## hcp nickel, substitutional niobium (NbNi), 1-in-36 replacement
r²SCAN results
density of states within about 0.4 eV of the Fermi level: 1.334 states/eV per atom
spin polarisation near the Fermi level: -73.51 %
largest spin moment on one atom: 0.751 μB

## In2SnGeTe4 [P2/m, no. 10]
HSE06 results
density of states within about 0.4 eV of the Fermi level: 0.339 states/eV per atom
shear modulus (Hill average): 16.99 GPa
Young's modulus (Hill average): 45.43 GPa
Poisson's ratio (Hill average): 0.337

## intermetallic Sc3Ru2Ir [P4/mmm, no. 123], neutral iridium-on-scandium antisite defect (IrSc) (next to 8 Ru), 24-atom supercell
PBEsol results
density of states within about 0.4 eV of the Fermi level: 0.561 states/eV per atom

## La2Ru3Ni [R-3m], neutral Ru-on-La antisite, 24-atom cell
OFR2 results
density of states within about 0.4 eV of the Fermi level: 1.111 states/eV per atom

## A15 Mo3Ge, niobium dopant on a germanium site (NbGe), 25% Nb doping
HSE06 results
density of states within about 0.4 eV of the Fermi level: 0.443 states/eV per atom

## Pb3Sn2HgSe6 (lead tin mercury selenide) [P-1, no. 2], antimony dopant on a lead site (SbPb) (site 2 of 2), 1-in-9 replacement
HSE06 results
density of states within about 0.4 eV of the Fermi level: 0.143 states/eV per atom

## intermetallic Ba2PdAu3Ga4 [P-4m2, no. 115]
SOGGA11 results
density of states within about 0.4 eV of the Fermi level: 0.527 states/eV per atom

## AlB2-type magnesium diboride [P6/mmm, no. 191], zirconium dopant on a magnesium site (ZrMg), 1-in-24 replacement
PBEsol results
density of states within about 0.4 eV of the Fermi level: 0.216 states/eV per atom